Computed values

formula, space group, system, functional, result
La2RuScO6, #87, -, GGA-PBEsol, computed band gap 0.00 eV
Sc2Se2Te, -, freestanding sheet, GLLB-SC, computed smallest direct gap 1.970 eV
TaNb3C4, Cmmm, +2% biaxial strain in the (001) plane, GGA-PBE, "density of states within about 0.2 eV of the Fermi level 0.367 states/eV per atom; energy relative to the unstrained cell 17.16 meV/atom; mean in-plane stress, positive in tension 11.85 GPa"
Co2PdNi, #166, -2% biaxial strain in the (0001) plane, GGA-PBEsol, lattice constant a 2.503 Å; lattice constant c 50.02 Å; density 10.39 g/cm³; mean distance to the nearest neighbour 2.452 Å; shortest distance from Pd to its first shell of neighbours 2.503 Å; longest distance from Pd to its first shell of neighbours 2.840 Å